Simulation summary

rMS-RPBEl gives Nb₄Cr₂RuPd (space group Pm, no. 6) a theoretical band gap of 0.0 eV.
HSE predicts that Mg3Y2Lu2Co2 (space group P2/m) has a theoretical band gap of 0.0 eV.
HSEsol+SOC predicts that Cd₃Y₃Au₂Ag (space group P6̄2m, no. 189) has a theoretical band gap of 0.0 eV.
r2SCAN+rVV10 gives the (010) surface of LaCoC (space group P21/c) (6.2 Å film) a theoretical band gap of 0.2 eV.
LDA predicts that the (101̄0) surface of NiWP₂ (space group P6₃/mmc, no. 194) (film thickness 14.4 Å) has a theoretical band gap of 0.0 eV.
HSE gives Pb₂SnS₂Te (space group P3̄m1, no. 164) a theoretical band gap of 0.6 eV.
HSE gives InSnCrF₆ (space group P3, no. 143) a theoretical band gap of 3.6 eV.
r2SCAN+rVV10 predicts that Zr₂TaSe₅Te (space group Cm, no. 8) has a theoretical band gap of 0.0 eV.
HISS predicts that a sheet of CeH2P2O6 (space group P-3m1) (2 layers) has a theoretical band gap of 4.1 eV.
HISS gives La₂Rh₂Pd (space group P4/mbm, no. 127) a theoretical band gap of 0.0 eV.
LDA predicts that Rb₂CaBr₄ (space group C2/m, no. 12) has a theoretical band gap of 3.8 eV.
LDA+SOC predicts that PtSeTe (space group P2₁/m, no. 11) has a theoretical band gap of 0.0 eV.